First-principles data

Q: What does optB88-vdW give for cubic AuAl in Pm3̄m, #221?
A: The density of states N(E) averaged over approximately E_F ± 0.2 eV is 0.383 states/eV per atom and the mean Fermi velocity ⟨v_F⟩ is 10.23 10⁵ m/s.